Simulation summary

r2SCAN+rVV10 predicts that a (001) slab of Mg₃Sb₄S₉ (C2/m) has a surface energy of 0.27 J/m2.
G₀W₀@r2SCAN gives LiFeSi₂O₆ (C2) (start: r²SCAN) a band gap by G0W0 from r2SCAN of 5.40 eV, a least direct gap within one spin by G0W0 from r2SCAN of 5.43 eV, a splitting of the conduction edge between the spins by G0W0 from r2SCAN of 0.00 eV and a splitting of the valence edge between the spins by G0W0 from r2SCAN of 0.00 eV.
r2SCAN+rVV10 gives samarium tantalum oxynitride (Pnma) an energy of formation of -2.25 eV/atom.
r²SCAN gives Cs₂KOsO₆ (P4̄2₁m) a calculated band gap of 1.34 eV.
r2SCAN+rVV10 predicts that In₅AsP₄ (I4̄) has an energy of formation of -0.35 eV/atom.
r²SCAN predicts that Hf2NbO6 (P21/c) has an energy of formation of -3.44 eV/atom.
r²SCAN predicts that WCuSi (Ibam) has a density of 11.48 g/cm³, an energy above competing phases of 79 meV/atom, a cohesive energy of 5.59 eV/atom and a states at Fermi level of 0.27 per eV per atom.
r2SCAN+rVV10 gives Ni3As2 (Cmcm) a net moment of 0.00 μB/atom.
r²SCAN predicts that ZnBeAlSi₂BN₆ (P1) has a shear modulus of 167 GPa and a Young's modulus of 408 GPa.
r²SCAN gives HfGe₂N₄ (P3̄m1) a volume of 12.1 Å³/atom.
r²SCAN gives La4As3 (I-43d) an energy of formation of -1.53 eV/atom.
r2SCAN+rVV10 predicts that Y₂SnSe₄ (Cmc2₁) has a bulk modulus of 45 GPa.
r2SCAN+U predicts that Mg₃MnFe₄Mo₄O₁₆ (Cm) has a density of 5.16 g/cm³ and an energy above competing phases of 13 meV/atom.
a learned potential, on a structure that the potential relaxed and DFT didn't predicts that V₃Mn₃NiAl₃ (R3m) has a volume by a learned potential, on a structure that it relaxed and DFT didn't of 12.78 Å³ per atom, a formation energy by a learned potential, on a structure that it relaxed and DFT didn't of -0.274 eV per atom and an energy above rivals by a learned potential, on a structure that it relaxed and DFT didn't of 77 meV per atom.
r²SCAN gives tantalum dioxide (P2₁/c) (spin-unpolarized) a density of 10.11 g/cm³ and a cohesive energy of 7.40 eV/atom. Experimentally, TaO2 (tetragonal, rutile-related) has a density of 10.4 g/cm³.
r2SCAN+rVV10 predicts that Ru2P2S (P21) has an energy of formation of -0.69 eV/atom.
r2SCAN+U predicts that CuBe₄O₅ (Imma) has a density of 4.00 g/cm³ and an energy above competing phases of 40 meV/atom.
r²SCAN gives HfZr₂C (I4/mmm) a density of 8.47 g/cm³, an energy above competing phases of 147 meV/atom, a cohesive energy of 6.77 eV/atom and a states at Fermi level of 0.98 per eV per atom.
r²SCAN predicts that K₈Os₃Nb₅O₂₄ (Pm3̄m) has a density of 5.80 g/cm³, an energy above competing phases of 5 meV/atom and a cohesive energy of 5.57 eV/atom.
derived from r2SCAN and from the RPA on formation and cohesion (on r2SCAN's orbitals) gives rhodium monoboride (I4₁md) a disagreement between the RPA's formation energy and the functional's of 0.05 eV per atom.
r2SCAN+rVV10 gives the (101) surface of NaBi (P4/mmm) a surface energy of 0.43 J/m2.
r2SCAN+U predicts that Ba₃ZrMo₂O₉ (C2) has a density of 6.62 g/cm³ and an energy above competing phases of -2 meV/atom.
HSE gives BeSiO₃ (R3̄) a calculated band gap of 8.19 eV.
r²SCAN predicts that VCuSi₂ (I4/mmm) has a net moment of 0.00 μB/atom.